Simulation summary

compound & space group & case & theory & remark & result \\
\hline
Al$_3$GaP$_4$ & P$\bar{4}$3m, cubic & $\mathrm{Zn_{i}}$, an ordered alloy & G0W0 from r²SCAN + r²SCAN relaxation energies & a lower state may be missing; the guest may have taken a host atom's site; not converged with the cell's size; not checked against measurements & transition level above valence band (+2/0) 1.54 eV \\
corundum (Al$_2$O$_3$) & - & $\mathrm{H_{i}}$–$\mathrm{Zn_{Al}}$ pair, net spin 0 μB at charge 0 and 1 μB at charge -1, in a metastable form at charge -1 & DD-r²SCAN & one charge is never the lowest (negative U) & transition level above valence band (0/-1) 7.93 eV; transition level below conduction band (0/-1) 2.22 eV \\